Calculated properties

Calculations on cubic rubidium cadmium trichloride (Pm-3m) (in the unit cell of CsCdCl3) with PET-OMAD-S (machine-learned potential) yield a bulk modulus of 30 GPa. Calculations on zincblende carborundum with RPBE yield a bulk modulus of 211 GPa. In experiments on it, the bulk modulus is 225 GPa (cubic). Calculations on orthorhombic TiHfSrBaO6 (Pmmm) with DFT-PBEsol yield a bulk modulus of 176 GPa. Calculations on monoclinic WHfSi4 (P2/c) with MACE-MPA-0 (machine-learned potential) yield a bulk modulus of 199 GPa. With MACE-MPA-0 (machine-learned potential), we obtain for monoclinic ZrY2SiO7 (Cm) a bulk modulus of 101 GPa. With DFT-PBE, we obtain for 2H-elemental silver a bulk modulus of 91 GPa. When Ag (fcc, Fm-3m) is measured, the bulk modulus is 104 GPa. Calculations on monoclinic Ni3Pt2Co (Cm) with MACE-MPA-0 (machine-learned potential) yield a bulk modulus of 217 GPa. With PET-OMat-S (machine-learned potential), we obtain for trigonal SnCdNSb (P3m1) a bulk modulus of 47 GPa. With PET-OMAD-S (machine-learned potential), we obtain for trigonal Mg4SSe2Te (P3m1) a bulk modulus of 45 GPa. Calculations on ZrMoC2 (P4/mmm) (on the lattice of TaMoC2) with PET-MAD-S 1.6 (machine-learned potential) yield a bulk modulus of 351 GPa. With rigid-ion Morse (force field), we obtain for rhombohedral SnMg2GeO6 (R3) a bulk modulus of 175 GPa. Calculations on L12 InAg3 with DFT (LDA) yield a bulk modulus of 120 GPa. Calculations on Sc4AlN5 (R-3m) with PET-OMAD-S (machine-learned potential) yield a bulk modulus of 208 GPa. With DFT-PBEsol, we obtain for orthorhombic Zr2PbBaO6 (Pmm2) a bulk modulus of 145 GPa. With PET-MAD-S 1.6 (machine-learned potential), we obtain for tetragonal AgSrSeBr (P4/nmm) a bulk modulus of 36 GPa. With DFT-PBE, we obtain for trigonal PtIrCs4F12 (P-3m1) a bulk modulus of 16 GPa.